DFT results

Compound	System	Theory	Remark	Isotropic hyperfine coupling constant of ¹⁷⁷Hf [MHz]	¹⁷⁷Hf anisotropic hyperfine parameter b (A∥ = a + 2b) [MHz]
monoclinic hafnia	Ti_Hf–N_i, charge +2, spin 1/2, about C1 symmetry, nucleus: Hf with 7 O at 2.03 to 2.43 Å, 3.23 Å from the atom with the most spin	DD-PBE0 on HSE06 geometries	the isotropic part lacks core polarization	13.2	1.35